triclinic C20H14ClNO2 [P-1]
functional: hybrid DFT (HSE06)
calculated band gap: 2.99 eV

hexagonal Hf3Nb2Ga3 [P6_3/mcm]
functional: DFT (r2SCAN)
calculated band gap: 0.00 eV

orthorhombic ZnMoTeO6 [P2_12_12]
functional: GW (G0W0@r2SCAN)
calculated band gap: 4.80 eV

orthorhombic CaAg2 [Imma]
functional: DFT (r2SCAN)
calculated band gap: 0.00 eV